Calculated properties

1. tetragonal CoSn2(101) in I4/mcm, 8.2 Å thick: MACE-MPA-0 (machine-learned potential) surface energy σ 0.8 J/m^2
2. orthorhombic Ca3In3Sn2(010) in Cmcm, 11.6 Å thick: HISS (remark: doubtful: it includes the strain energy of another functional's geometry) surface energy σ 0.4 J/m^2
3. trigonal Pt7Au2(0001) in P-31m, 13.7 Å thick: vdW-DF-C09 (remark: doubtful: it includes the strain energy of another functional's geometry) surface energy σ 2.2 J/m^2
4. monoclinic Al3BNP3(010) in Cm, 3.5 Å thick: DFT (r2SCAN) surface energy σ 0.5 J/m^2